First-principles data

According to r2SCAN+U, yttrium iron iridium oxide (YFeIrO6) [P-31c, no. 163] has a B/G of 2.27, a speed of longitudinal sound waves of 6.25 km/s, a speed of sound (transverse waves) of 3.29 km/s, a Debye velocity of 3.68 km/s, a Debye characteristic temperature of 485 K and a theoretical minimum κ_L of 1.4 W/(m K).
According to r2SCAN+rVV10, RbCdI3·H2O [Cc, no. 9] has a B/G of 2.74, a speed of longitudinal sound waves of 2.14 km/s, a speed of sound (transverse waves) of 1.06 km/s, a Debye velocity of 1.19 km/s, a Debye characteristic temperature of 115 K and a theoretical minimum κ_L of 0.25 W/(m K).